Computed values

## anatase-phase TiO2 in which 2 Ga and 1 W replace Ti atoms in a cell of 16 formula units, lowest arrangement found, stress-free, space group P-4m2
r²SCAN+rVV10 results
remark: not checked against measurements
shortest lattice parameter: 3.773 Å
middle value of the three lattice constants: 3.773 Å
longest unit-cell edge: 9.594 Å
volume per formula unit: 34.14 Å³
maximum atomic displacement from ideal positions: 0.09 Å

## Y/V co-substituted anatase TiO2 with 1 Y and 1 V on the Ti sublattice per 16 f.u., lowest arrangement found, stress-free, space group P1
r²SCAN+rVV10 results
remark: not checked against measurements
shortest lattice parameter: 3.783 Å
middle value of the three lattice constants: 3.797 Å
longest unit-cell edge: 9.717 Å
volume per formula unit: 34.89 Å³
maximum atomic displacement from ideal positions: 0.63 Å